## Ti2TaAl3 [Cmmm], (010) surface, 17.8 Å film
MS-B86bl results
work function: 3.83 eV

## Cu4MnS5 (100) surface [I-4, tetragonal], 4.0 Å thin film
vdW-DF2 results
density of states within about 0.2 eV of the Fermi level: 0.423 states/eV per atom
spin polarisation near the Fermi level: 18.38 %
largest spin moment on one atom: 1.851 μB

## TaV3Te8 [P-6m2], Sb substituting for Te (site 4 of 4), 1 in 24
HISS results
remark: doubtful: the cells may be in different spin or electronic states, so their differences needn't come from the stated change
net spin moment of the cell: 12.07 μB
largest spin moment on one atom: 2.389 μB

## WNbS4 [R3m, rhombohedral]
rVV10 results
density of states within about 0.4 eV of the Fermi level: 0.378 states/eV per atom

## Mo3W2S6Se4 [Cm, monoclinic]
rVV10 results
remark: without LO-TO splitting
highest zone-center phonon frequency: 410 cm-1

## LiAg3Cd2Ge2Se6Te2 [P1]
DFT-HSE06 results
formation energy: -0.48 eV/atom

## CdPb4Te5 [C2/m, monoclinic]
HISS results
calculated smallest direct gap: 1.310 eV
hole mass (harmonic mean over directions): 0.191 m_e

## Fe4TmSi2 (100) surface [P4_2/mnm, tetragonal], 6.9 Å thin film
DFT-PBEsol results
mean distance to the nearest neighbour: 2.346 Å
distance between the film's outermost nuclei: 6.716 Å
shortest distance between two atoms: 2.224 Å

## Ga3InN2Sb2 (11-20) surface [R3m, rhombohedral], 3.8 Å thin film
DFT-r2SCAN results
ionization energy: 5.27 eV

## normal spinel magnesium orthostannate
HSE06+BSE results
refractive index at 589 nm with excitons: 1.950

## cubic boron monoarsenide, B-site Mn, site fraction 1/27
PBEsol+U results
net spin moment of the cell: 4 μB
largest spin moment on one atom: 3.968 μB

## RhTi2 (001) surface [Cmcm, orthorhombic], 10.9 Å thin film
DFT-PBEsol results
density of states within about 0.2 eV of the Fermi level: 1.127 states/eV per atom